Computed values

- gas-phase reaction WCl5 + Si(OOH)(OSiH3)3 → W(OOSi(OSiH3)3)Cl4 + HCl, second reactant: a molecular model of a hydroperoxide; surface modeled: silica: ωB97X-D3(BJ) (remark: the new group bends back onto the metal, which a surface may not allow) reaction entropy at 298 K and 1 bar -59.6 J/(mol K), zero-point contribution to the reaction enthalpy -10.1 kJ/mol
- gas-phase silylation SiH(N(CH3)2)3 + SiH4 → CH3N(CH3)Si(N(CH3)2)(SiH3)N(CH3)CH3 + H2: ωB97X-D3(BJ) reaction entropy at 298 K and 1 bar -12.9 J/(mol K), zero-point contribution to the reaction enthalpy -11.9 kJ/mol
- gas-phase silylation Ir(EtCp)(cod) + SiH4 → Ir(SiH3)(cod) + EtCpH, EtCpH: 1-ethylcyclopentadiene, cod: 1,5-cyclooctadiene: ωB97X-D3(BJ) reaction entropy at 298 K and 1 bar 68.4 J/(mol K), zero-point contribution to the reaction enthalpy 2.6 kJ/mol
- gas-phase ligand exchange Rh(cod)Cp + AlCl3 → Rh(cod)Cl + AlCpCl2, cod: 1,5-cyclooctadiene: ωB97X-D3(BJ) reaction entropy at 298 K and 1 bar 32.1 J/(mol K), zero-point contribution to the reaction enthalpy 0.0 kJ/mol